First-principles data

Within HSE06 with spin-orbit coupling where it matters, at 300 K, ordered Ga0.5Al0.5P (space group #115) is found to have a density-of-states mass of the holes in HSE06 of 0.96 mₑ.

MgCdBe2Te4 (space group #121) was studied in HSE06 with spin-orbit coupling where it matters, at 300 K, where its density-of-states mass of the holes in HSE06 equals 0.37 mₑ.

Within HSE06 with spin-orbit coupling where it matters, at 300 K, ZnBe3Se3S (space group #31) (carriers: holes) is found to have a density-of-states mass of the holes in HSE06 of 0.62 mₑ.

TlGeCl3 (space group #11) was studied in HSE06 with spin-orbit coupling where it matters, at 300 K, where its density-of-states mass of the holes in HSE06 equals 3.77 mₑ.

Within HSE06 with spin-orbit coupling where it matters, at 300 K, HgAl2Te4 (space group #121) (carriers: holes) is found to have a density-of-states mass of the holes in HSE06 of 0.38 mₑ.

Al2Te3 (space group #9) (carriers: holes) was studied in HSE06 with spin-orbit coupling where it matters, at 300 K, where its density-of-states mass of the holes in HSE06 equals 0.65 mₑ.

Within HSE06 with spin-orbit coupling where it matters, at 300 K, Mg6SbAsN2 (space group #123) is found to have a density-of-states mass of the holes in HSE06 of 0.45 mₑ.

Within HSE06 with spin-orbit coupling where it matters, at 300 K, Cd2BeTe3 (space group #9) is found to have a density-of-states mass of the holes in HSE06 of 0.58 mₑ.

Within HSE06 with spin-orbit coupling where it matters, at 300 K, β-Be3N2 is found to have a density-of-states mass of the holes in HSE06 of 1.63 mₑ.

CaDy2Se4 (space group #10) was studied in HSE06 with spin-orbit coupling where it matters, at 300 K (remark: without spin-orbit coupling), where its density-of-states mass of the holes in HSE06 equals 1.00 mₑ.

Within HSE06 with spin-orbit coupling where it matters, at 300 K, IrSbS (space group Pca21) (carriers: holes) is found to have a density-of-states mass of the holes in HSE06 of 1.70 mₑ.

Within HSE06 with spin-orbit coupling where it matters, at 300 K, BeB12N2 (space group #166) is found to have a density-of-states mass of the holes in HSE06 of 1.24 mₑ.